[PBEsol] Ga2AlN3 (P3m1), under biaxial strain of +0.8% in the (10-10) plane: energy relative to the unstrained structure = 1.643 meV per atom, mean in-plane stress (negative in compression) = 3.082 GPa
[PBEsol] AlInO3 (R3c): calculated Eg (direct) = 2.395 eV
[r2SCAN+rVV10] Fe2In (Cmmm) (remark: not the ground state): net magnetic moment μ = 0.00 Bohr magnetons per atom
[PBE] Ga2Te5 (I4/m): V/N = 33.5 Å3/atom